Computed values

[hybrid DFT (HSE06)] Ga vacancy with 3 added H near the amorphous Al2O3/amorphous InGaZnO4 interface, at a depth of 0.4 Å in amorphous InGaZnO4 from interface 1 (remark: one site in one model; the defect moves or rebonds away from this site; includes a wider rearrangement of the stack; not checked against measurements): binding energy (positive if bound) relative to 3 separate atoms of interstitial H 4.7 Å into the amorphous InGaZnO4 (Fermi level at the VBM of amorphous InGaZnO4) = -2.24 eV